Li6O2Po in Fd-3m, #227 was studied in DFT (r2SCAN), where its ΔEf equals -1.64 eV/atom. Within DFT (PBE), the (111) face of BaPtSr in F-43m, #216 is found to have a surface energy of 0.37 J m-2. As2PPd6 in I4/mmm, #139 was studied in BEEF-vdW, where its density equals 9.14 g/cm³ and its D(EF) equals 0.54 per eV per atom. LaSbSrTe in P4/mmm, #123 (face: (0 0 1)) was studied in r2SCAN+rVV10, where its average surface energy of the equilibrium crystal shape equals 0.54 J m-2, its dominant facet family's share of the equilibrium crystal shape (ECS) area equals 66 %, its Wulff shape flatness equals 1.04, its elongation of the Wulff shape equals 1, its equilibrium crystal shape (ECS) sphericity Ψ equals 0.81 and its energy of formation for a particle 5 nanometres in size equals -1.553 eV/atom. Within HSE (32% exact exchange), Al33Ga13B2N48 doped with carbon and strained to −2% is found to have an energy relative to the unstrained binaries of 124 meV per cation. Within DFT (r2SCAN), Al4Nb20OSn12 in P-62m, #189 (NM calculation) is found to have a ΔEf of -0.27 eV/atom. The (111) face of Al2AuTi in P4/mmm, #123 was studied in RPBE (remark: on (111), nearest to Al), where its RPBE energy of N2 fragments coadsorbed on neighboring sites equals -2.53 eV. Within DFT (r2SCAN), the (401) face of HfZr2 in Cmcm, #63 is found to have a work function Φ of 3.46 eV. BaCu3La in R-3m, #166 was studied in DFT (r2SCAN), where its ΔEf equals -0.13 eV/atom. Within DFT (r2SCAN), the (112) face of AcPb2Pt2 in P4/nmm, #129 is found to have a surface energy of 0.64 J m-2. The (100) face of CNi3Zn in Pm-3m, #221 was studied in DFT (r2SCAN) (remark: on the NiZn side of (100), nearest to Ni), where its Ea(H2* dissociation, r2SCAN) equals 0.23 eV, its transition-state energy ETS for dissociative adsorption of H2 (r²SCAN) equals -0.45 eV and its r2SCAN energy of H2 fragments coadsorbed on neighboring sites equals -0.60 eV. CaGe in Pnma, #62 was studied in DFT (r2SCAN), where its net magnetization equals 0.00 μB per atom. SiO2: α-quartz with 1 B added, and 1 O and 1 Si removed, in charge state −1, structure 7a5c55 was studied in our DFT code (PBEsol), where its energy change from the start equals -4.25 eV. Within DFT (PBEsol), CoGe2Th in Cmcm, #63 is found to have a theoretical electronic band gap of 0.00 eV. Within VASP (PBEsol) with Borisov's relation, 200 nm-grained aluminum with Σ5(310) coincidence site lattice boundaries and an addition of 0.15% yttrium is found to have an Ea of the host metal in the covered GB of 1.30 eV, an intragranular solute content Xg of 0.086 at%, an energy of the segregated relative to the unsegregated state of -1.34 eV and a decimal logarithm of the life in hours of 3.61. Within hybrid DFT (HSE06), CaSnO3 in Pnma is found to have a theoretical min. direct gap of 4.29 eV.